Computed values

compound & space group & case & method & result \\
\hline
B20 MnSi & P213 & (001) surface, 9.0 Å film & GGA-PBE & ⟨d_NN⟩ 2.341 Å; height difference between the highest and lowest nuclei in the film 7.638 Å; shortest interatomic distance 2.300 Å \\
monoclinic BiSb3Se2Te4 & No. 8 & sheet, 1-layer slab & PBE+D3(BJ) & ⟨d_NN⟩ 2.975 Å; thickness between the outermost atoms 7.150 Å; cell length a 4.181 Å; lattice parameter b 7.251 Å \\
(0 0 1)-oriented rock-salt LiCl surface & No. 225 & thickness t = 12.8 Å & GGA-PBEsol & ⟨d_NN⟩ 2.498 Å; height difference between the highest and lowest nuclei in the film 10.29 Å \\
(11-20)-oriented rhombohedral SnPbSeTe surface & No. 160 & thickness t = 6.7 Å & GGA-PBE & ⟨d_NN⟩ 2.810 Å; height difference between the highest and lowest nuclei in the film 4.521 Å; shortest interatomic distance 2.668 Å \\
(11-20)-oriented rhombohedral Ga2CaSb2 surface & No. 166 & thickness t = 8.7 Å & GGA-PBE & ⟨d_NN⟩ 2.708 Å; height difference between the highest and lowest nuclei in the film 7.067 Å; shortest interatomic distance 2.482 Å \\
(11-20)-oriented rhombohedral PbSiGe2 surface & No. 160 & thickness t = 8.5 Å & GGA-PBE & ⟨d_NN⟩ 2.515 Å; height difference between the highest and lowest nuclei in the film 7.699 Å; shortest interatomic distance 2.419 Å \\
(11-20)-oriented rhombohedral Pb5S2Se2Te surface & No. 166 & thickness t = 6.5 Å & GGA-PBEsol & ⟨d_NN⟩ 2.827 Å; height difference between the highest and lowest nuclei in the film 4.582 Å; shortest interatomic distance 2.641 Å \\
monoclinic ReWS4 & No. 8 & sheet, 1-layer slab & PBE+D3(BJ) & ⟨d_NN⟩ 2.395 Å; thickness between the outermost atoms 3.308 Å; cell length a 3.109 Å; lattice parameter b 5.494 Å \\
(0 0 1)-oriented tetragonal scheelite KO4I surface & - & thickness t = 13.0 Å & GGA-PBE & ⟨d_NN⟩ 1.978 Å; height difference between the highest and lowest nuclei in the film 11.76 Å; shortest interatomic distance 1.794 Å \\
CoNiCu & I4mm & (110) surface, 3.5 Å film & GGA-PBEsol & ⟨d_NN⟩ 2.346 Å; height difference between the highest and lowest nuclei in the film 1.756 Å; shortest interatomic distance 2.284 Å \\
GdN & Fm-3m & (001) surface, 19.9 Å film & GGA-PBE & ⟨d_NN⟩ 2.428 Å; height difference between the highest and lowest nuclei in the film 17.33 Å; shortest interatomic distance 2.361 Å \\
(0001)-oriented rhombohedral LaOF surface & No. 166 & thickness t = 6.7 Å & r²SCAN & ⟨d_NN⟩ 2.429 Å; height difference between the highest and lowest nuclei in the film 4.735 Å; shortest interatomic distance 2.404 Å \\